transition-state theory on ωB97M-V//r2SCAN+rVV10 gives the reaction [C2F3O2]* + Ru(EtCp)2 → EtCp* + [C2F3O2]Ru(EtCp) (Ru(EtCp)2 = bis(ethylcyclopentadienyl)ruthenium) at a full inhibitor layer of CF3COOH (bound by CF3COOH + OH* → C2O2F3* + H2O; 3.4 per nm²), less one molecule per cell, on amorphous SiO2 with 4.1 OH/nm² (surface cell area 1.45 nm², p = 10 Pa) (remark: not checked against measurements; a higher saddle may lie on the way; from a constrained structure, not a true saddle; one patch of a glass that a learned potential made; the slab has a lower form; with estimated vibrations) a lg(k/s⁻¹) for the reaction starting from the adsorbed state, 250 °C of -15.1.